Calculated properties

| crystal | case | theory | remark | D(E) averaged from about 0.2 eV below to about 0.2 eV above EF [states/eV per atom] |
|---|---|---|---|---|
| rutile vanadium(IV) oxide | (1 0 0) face, 9.1 Å film | DFT (PBE) | doubtful | 0.666 |